According to one-shot HSE06 on r2SCAN+rVV10 orbitals and geometries, a free-standing (110) film of 2 cation layers cut from tetragonal (P42/nmc) Hf0.5Zr0.5O2 (indexed on a 3.6 × 3.6 × 5.2 Å cell, Hf and Zr in alternate planes, in-plane lattice relaxed, with areas as cut, bare, held to its symmetry) (remark: not checked against measurements; the film left that phase as it relaxed, and what it became depends on the search) has a surface excess energy per unit area relative to the parent crystal, averaged over both sides of 2.678 J/m^2 and an energy measured from that of the bulk P21/c monoclinic structure of 2317.8 meV per cation.
According to LDA on r2SCAN+rVV10 geometries, a free-standing (111) film of 5 cation layers cut from rhombohedral (R3) HfO2 (indexed on a 5.1 × 5.1 × 5.1 Å cell, at -1.5% biaxial strain, bare, faces named by its polarization as cut) (remark: not checked against measurements; the film left that phase as it relaxed, and what it became depends on the search) has a surface excess energy per unit area, averaged over both sides and referenced to the equally strained crystal of 1.068 J/m^2, an energy with respect to strain-free monoclinic bulk (P21/c) of 464.2 meV per cation and an E_vac(P+ face) − E_vac(P− face) of 0.00 eV.